Computed values

Calculations on a (101) slab of Zr4NiGa (P4/mcc, no. 124) (8.2 Å thin film) with HSE06 yield a calculated VBM–CBM gap of 0.00 eV.

With HISS, we obtain for Sr3HfV2O9 (P-3m1, no. 164) a maximum atom-resolved spin moment of 0.854 μ_B.

With PBEsol, we obtain for the (001) surface of Lu2Te3 (Fddd) (18.9 Å film) a surface energy per unit area of 0.43 J m⁻².

Calculations on the point defect Zn_{Al} in LaYGaAl (F-43m, no. 216) (substituted fraction x = 1/16) with HSE06 yield a substitutional energy of 0.02 eV.

Calculations on a (010) slab of Sc2PtSn (P21/m, no. 11) (6.6 Å thin film) with r2SCAN yield a workfunction of 3.80 eV.

Calculations on a (010) slab of Cd4HgSeTe4 (Cm, no. 8) (9.1 Å thin film) with HISS yield a valence band maximum below the vacuum level of 6.03 eV.

With LDA, we obtain for a 2D sheet of TiAsS4 (P2/m, no. 10) (thickness of 2 layers) a near-Fermi-level density of states (DOS, window half-width ≈ 0.2 eV) of 0.427 states/eV per atom.

With HSE06, we obtain for the (001) surface of Fe2Ir (C2/m) (5.8 Å film) a magnetic moment of 2.54 μB per atom.

Calculations on a substitutional vanadium impurity at the Ti site (6-fold site) in Ti2Ni (Fd-3m, no. 227) (substituted fraction x = 1/16) with rVV10 yield a near-Fermi-level density of states (DOS, window half-width ≈ 0.4 eV) of 1.523 states/eV per atom.

Calculations on the neutral point defect Cu_{i} in ScAgP2O7 (C2, no. 5) (pure-element reservoirs, 33-atom supercell) with MACE-MPA-0+D3(BJ) (machine-learned potential) yield a ΔE_f of 2.35 eV.

With PBEsol, we obtain for CaCu2Si (P63/mmc) (remark: doubtful) a near-Fermi-level density of states (DOS, window half-width ≈ 0.4 eV) of 0.344 states/eV per atom.

With HSE06, we obtain for the (001) surface of TiGa2 (I41/amd) (18.1 Å film) a calculated VBM–CBM gap of 0.00 eV.

Calculations on the (100) surface of SrPd2P4 (I4/mmm) (3.4 Å film) with r2SCAN yield an average distance from each atom to its closest neighbor of 2.406 Å, a height difference between the highest and lowest nuclei in the film of 3.136 Å and a shortest interatomic contact of 2.221 Å.

Calculations on the (11-20) surface of Sr2PdCuAs2 (P-6m2) (6.3 Å film) with r2SCAN yield a calculated VBM–CBM gap of 0.00 eV.

Calculations on NiAgCu2Al6 (Cm) with PBEsol yield a near-Fermi-level density of states (DOS, window half-width ≈ 0.2 eV) of 0.259 states/eV per atom.

Calculations on the point defect H_{O} in tetragonal rutile vanadium dioxide (substituted fraction x = 1/16) with LDA (remark: doubtful: it includes the strain energy of another functional's geometry) yield a substitutional energy of 3.88 eV.

Calculations on a (001) slab of Nb2Sn (I4/mmm, no. 139) (13.6 Å thin film) with HISS yield a workfunction of 3.71 eV.

Calculations on the point defect P_{Bi} in GeBi2Te4 (R-3m, no. 166) (substituted fraction x = 1/8) with r2SCAN+rVV10 yield a lattice parameter a of 4.303 Å, a c lattice constant of 42.04 Å, a mean distance between the dopant and its 6 nearest neighbours of 3.018 Å and a relative variation of the volume per atom of -1.299 %.

With HSE06, we obtain for the point defect S_{Te} (next to 6 Pb) in Pb3SnSeTe3 (P4mm, no. 99) (substituted fraction x = 1/12) a calculated maximum gap around the Fermi energy of 0.322 eV and a calculated E_LUMO − E_HOMO of 0.322 eV.

With PBEsol, we obtain for Pt2CoCu4 (C2/m, no. 12) a magnetic moment of 0.23 μB per atom.

With r2SCAN, we obtain for the point defect Mo_{W} (site 4 of 4) in NbW4AlN6 (P3m1, no. 156) (doped with 25% molybdenum) a lattice parameter a of 2.991 Å, a c lattice constant of 18.19 Å, a mean distance between the dopant and its 4 nearest neighbours of 2.021 Å and a relative variation of the volume per atom of 0.179 %.

Calculations on AuAl7 (Fm-3m, no. 225) with optB88-vdW (remark: doubtful) yield a near-Fermi-level density of states (DOS, window half-width ≈ 0.4 eV) of 0.368 states/eV per atom.

Calculations on a vanadium substitutional in ruthenium (Ru) (doped with 2.78% vanadium) with OFR2 yield a near-Fermi-level density of states (DOS, window half-width ≈ 0.4 eV) of 0.829 states/eV per atom.

Calculations on Rb2NaHgF6 (I4/m) with PBEsol yield a C33 of 48.14 GPa, a C44 of 9.02 GPa, a polycrystalline Poisson's ratio ν (Hill average) of 0.399, a polycrystalline P-wave velocity of 3.117 km/s, a transverse sound velocity v_t of the polycrystalline aggregate of 1.277 km/s and a Debye temperature from elastic constants of 167.4 K.

With r2SCAN, we obtain for the point defect Fe_{Mo} in Mo3Al2C (P4132, no. 213) (substituted fraction x = 1/12) a lattice parameter a of 6.835 Å, a mean distance between the dopant and its 2 nearest neighbours of 2.057 Å and a relative variation of the volume per atom of -0.993 %.

Calculations on the neutral point defect Ga_{Sb} in Ga3AlP2Sb2 (C2, no. 5) (32-atom supercell) with r2SCAN (remark: doubtful: the moment doesn't fit the electron count, so bands are partly filled on this k-mesh) yield a calculated maximum gap around the Fermi energy of 0.813 eV and a calculated E_LUMO − E_HOMO of 0.000 eV.

Calculations on Zr3TiAs4 (P3m1, no. 156) with r2SCAN yield a lattice parameter a of 3.787 Å and a c lattice constant of 12.68 Å.

Calculations on the (110) surface of Ti5CrRh4 (P4/mmm) (4.2 Å film) with HSE12 yield a calculated VBM–CBM gap of 0.00 eV.

Calculations on a (100) slab of In3NSb2 (I-4m2, no. 119) (8.4 Å thin film) with PBEsol yield a calculated VBM–CBM gap of 0.00 eV.

With PBEsol, we obtain for FrLi2P (Pmmn, no. 59) an electron effective mass m* of 0.18 m0.

Calculations on PtCuAl3 (P3m1, no. 156) with PET-OMAD-S (machine-learned potential) (remark: without LO-TO splitting) yield a top zone-centre optical mode of 362 cm^-1.

With PBEsol, we obtain for Cu substituting for Ag in Mg13Ag2 (P-1) (1 in 6) a near-Fermi-level density of states (DOS, window half-width ≈ 0.4 eV) of 0.366 states/eV per atom.